We ran LAK on r2SCAN geometries on an In atom (bonded to 5 O at 2.12 to 2.34 Å) in amorphous indium gallium zinc oxide with an atomic ratio of In:Ga:Zn = 5:1:6 (sample 6, generated by quenching, no defect introduced) (remark: such values missed their lab check, which had only other elements; a learned potential made the glass) and found that its C_Q (e²qQ/h) of ¹¹⁵In is 243 MHz.
We ran r2SCAN on an In atom (neighbours O at 2.16, 2.19, 2.21, 2.24 and 2.36 Å; H at 1.94 Å; nearest metal In at 2.96 Å; 1.94 Å from the defect) at interstitial H (charge -1; as H on metal; nearest metals In at 1.9 Å, In at 2.1 Å, In at 2.9 Å, In at 3.3 Å and In at 3.4 Å) in In<sub>2</sub>O<sub>3</sub> with an amorphous structure (remark: such values missed their lab check, which had only other elements; a learned potential made the glass; usually not the lowest form at this charge) and found that its C_Q (e²qQ/h) of ¹¹⁵In is 205 MHz and its EFG asymmetry parameter η is 0.71.